Simulation summary

Within r²SCAN, CsNbO3 (R3m) is found to have a mass density of 5.910 g/cm^3, a mean NN distance of 2.067 Å, an a of 5.998 Å, a unit cell dimension c of 7.407 Å and an average nearest-neighbor distance at the 12-coordinate Cs site of 3.014 Å.

orthorhombic Ag-Al compound Ag4Al3 (Immm) was studied in BEEF-vdW, where its DOS within ~0.2 eV of EF equals 0.275 states/eV per atom.

tetragonal Sr2Fe2OSe2F2 (I4/mmm) (under 4 GPa pressure) was studied in MACE-MPA-0 (machine-learned potential), where its average volume per atom equals 17 Å³ per atom.

Within HSE06, monoclinic Ag2CdSiSe3Te (Cm) (under biaxial strain of +1.5% in the (100) plane) is found to have an average volume per atom of 28 Å³ per atom.

Within GGA-PBEsol, rhombohedral Ta-Nb-Cu-Al compound TaNbCuAl3 (R3m) (+1% [1-100] uniaxial strain) is found to have a calculated electronic band gap of 0.0 eV.

Within HSE06, trigonal BaIrPdO6 (barium iridium palladium oxide) (P312) (under biaxial strain of -2.4% in the (0001) plane) is found to have a highest spin magnetic moment among all atomic sites of 1.325 μ_B, a strain energy per atom of 12.15 meV per atom and a mean in-plane stress (negative in compression) of -5.457 GPa.

Within HSE06, Ti3Co2Cu3 (P-62m) (remark: without LO-TO splitting) is found to have a top zone-centre optical mode of 321 cm^-1.

trigonal MgYNi2P2 (magnesium yttrium nickel phosphide) (P-3m1) was studied in GGA-PBEsol (remark: doubtful: two programs disagree under PBEsol), where its Drude plasma energy ħω_p along the c axis equals 2.105 eV and its ρλ product along [001] equals 43.22 10⁻¹⁶ Ω m².